Simulation summary

CsPbPS4 (No. 62)
functional: r2SCAN+rVV10
frequency of the lowest-lying optical mode: -38 cm⁻¹
highest phonon frequency at Γ with the non-analytical term correction: 586 cm⁻¹

NaIrP2O7 (No. 163)
functional: PBEsol, harmonic
PBEsol frequency of the lowest zone-center optical mode (imaginary given as negative): -61 cm⁻¹
GGA-PBEsol frequency of the top Gamma-point phonon excluding the LO shift: 1131 cm⁻¹
minimum phonon wavenumber over wave vectors that double the unit cell (DFT-PBEsol, negative when imaginary): -64 cm⁻¹
largest imaginary phonon frequency from PBEsol (shown as negative, 0 if none): -64 cm⁻¹
maximum lattice vibrational frequency at the PBEsol level: 1177 cm⁻¹